Simulation summary

Crystal  System  Functional  Remark  Result
NH2/H-terminated AlN(10-10) (one NH2 on each top-layer Al, one H on each top-layer N)  Hf atom (in H4HfN2; bonded to 2 N, and to 3 N of the surface) of the adsorbed product of the step N-H* + N-Hf(NH2)3* → (N)2Hf(NH2)2* + NH3 (earlier: HfCl4 binds at N-H and loses Cl as HCl, then NH3 replaces the grafted group's Cl with NH2, releasing HCl (three times)), surface coverage 1.08 nm⁻²  r2SCAN+rVV10  the product may have lower forms  d_Hf-N 2.06 Å; shortest Hf–N_surf bond distance 2.05 Å; longest adsorbate–surface Hf–N bond 2.35 Å; z coordinate relative to the highest non-hydrogen atom of the slab without adsorbate 0.4 Å
clean (0001) surface of ruthenium  Hf atom (bonded to 3 N and 5 C) of intact adsorbed HfCp(NMe2)3, surface coverage 0.99 nm⁻²  r2SCAN+rVV10  -  d_Hf-N 2.17 Å; shortest Hf-C bond distance 2.63 Å; length of the longest hafnium–carbon bond 2.66 Å; z coordinate relative to the highest non-hydrogen atom of the slab without adsorbate 2.7 Å